The band of the O-H stretch of hydrogen-bonded OH bonded to Si (the higher in wavenumber of 2 such; one mode per cell) at the reacting site before the step In-O-H* + HfCl4 → In-O-HfCl3* + HCl (earlier: InMe3 binds at O-H and loses Me as CH4, then H2O replaces the grafted group's Me with OH, releasing CH4 (twice)) on hydroxylated α-cristobalite SiO2(101) (single silanols, 4.9 OH/nm²) (1.6 nm² cell) was studied in r2SCAN+rVV10 (remark: such values missed their lab check in r2SCAN+rVV10), where its harmonic normal-mode frequency equals 3399 cm⁻¹ and its harmonic freq. (deuterated, H → D) equals 2482 cm⁻¹.